Calculated properties

Task: estimate the transition-state theory on ωB97M-V//r²SCAN+rVV10 result for tricarbonyl(trimethylenemethane)ruthenium adsorbed on methylated amorphous SiO2 (a model of SiOCH), with 2.8 Si-CH3 and 1.4 OH per nm² (1.45 nm² cell) (remark: not checked against measurements; one patch of a glass that a learned potential made; the slab may have a lower form).
Answer: Arrhenius E_a for molecular desorption at 250 °C 0.52 eV, log10 of the rate coefficient for molecular desorption in s⁻¹ at 150 °C 11.2 and log10 of the rate coefficient for molecular desorption in s⁻¹ at 250 °C 12.4

Task: estimate the transition-state theory on optB88-vdW//r²SCAN+rVV10 result for bis(ethylcyclopentadienyl)ruthenium adsorbed on a full inhibitor layer of bis(dimethylamino)dimethylsilane (bound by SiMe2(NMe2)2 + H* → SiC4H12N* + C2H7N; 1.7 per nm²) on OH-terminated amorphous HfO₂ (6.7 OH nm⁻²) (1.19 nm² supercell) (remark: not checked against measurements; one patch of a glass that a learned potential made; with estimated vibrations).
Answer: Arrhenius E_a for molecular desorption at 250 °C 0.90 eV, log10 of the rate coefficient for molecular desorption in s⁻¹ at 150 °C 7.5, log10 of the rate coefficient for molecular desorption in s⁻¹ at 250 °C 9.6 and log10 of the rate coefficient for molecular desorption in s⁻¹ at 350 °C 11.0

Q: What does transition-state theory on optB88-vdW//r²SCAN+rVV10 give for bis(diethylamino)silane adsorbed on a full inhibitor layer of (dimethylamino)trimethylsilane (bound by SiMe3(NMe2) → SiC5H14N* + ½ H2; 1.9 per nm²), less one molecule per cell, on bare (0001) face of ruthenium (1.57 nm² supercell) (remark: not checked against measurements; the inhibitors move aside, over an unknown barrier; with estimated vibrations)?
A: The Arrhenius E_a for molecular desorption at 250 °C is 3.43 eV, the log10 of the rate coefficient for molecular desorption in s⁻¹ at 150 °C is -20.3, the log10 of the rate coefficient for molecular desorption in s⁻¹ at 250 °C is -12.5 and the log10 of the rate coefficient for molecular desorption in s⁻¹ at 350 °C is -7.2.

Q: What does transition-state theory on r²SCAN+rVV10 give for dicarbonyl(methylcyclopentadienyl)(nitrosyl)molybdenum adsorbed on a full inhibitor layer of bis(dimethylamino)dimethylsilane (bound by SiMe2(NMe2)2 + H* → SiC4H12N* + C2H7N; 1.8 per nm²), less one molecule per cell, on amorphous Al2O3 with 7.2 OH per nm² (1.11 nm² cell) (remark: not checked against measurements; one patch of a glass that a learned potential made; the slab has a lower form; with estimated vibrations)?
A: The Arrhenius E_a for molecular desorption at 250 °C is 1.03 eV, the lg(A/s⁻¹) for desorption of the undissociated molecule, T = 250 °C is 19.2, the log10 of the rate coefficient for molecular desorption in s⁻¹ at 150 °C is 7.0, the log10 of the rate coefficient for molecular desorption in s⁻¹ at 250 °C is 9.3 and the log10 of the rate coefficient for molecular desorption in s⁻¹ at 350 °C is 10.9.

Task: estimate the transition-state theory on HSE06-D3(BJ)//r²SCAN+rVV10 result for MoO2Cl2 adsorbed on a full inhibitor layer of butyltrihydroxysilane (bound by Si(nBu)(OH)3 + NH2* → SiC4H11O3* + NH3; 3.4 per nm²), less one molecule per cell, on amorphous Si3N4 with 4.3 NH2 and 4.3 NH per nm² (1.16 nm² cell) (remark: not checked against measurements; one patch of a glass that a learned potential made; the reference layer relaxed to a lower form; the slab has a lower form; with estimated vibrations).
Answer: Arrhenius E_a for molecular desorption at 400 °C 1.34 eV, log10 of the rate coefficient for molecular desorption in s⁻¹ at 250 °C 5.1, log10 of the rate coefficient for molecular desorption in s⁻¹ at 400 °C 8.1 and log10 of the rate coefficient for molecular desorption in s⁻¹ at 550 °C 9.9

Q: What does transition-state theory on r²SCAN+rVV10 give for tetrakis(dimethylamido)molybdenum adsorbed on a full inhibitor layer of acetylacetone (enol) (bound by Hacac → C5H7O2* + ½ H2; 3.3 per nm²) on bare (110) face of molybdenum (1.54 nm² supercell) (remark: not checked against measurements; with estimated vibrations)?
A: The Arrhenius E_a for molecular desorption at 250 °C is 0.62 eV, the lg(A/s⁻¹) for desorption of the undissociated molecule, T = 250 °C is 18.6, the log10 of the rate coefficient for molecular desorption in s⁻¹ at 150 °C is 11.3 and the log10 of the rate coefficient for molecular desorption in s⁻¹ at 250 °C is 12.7.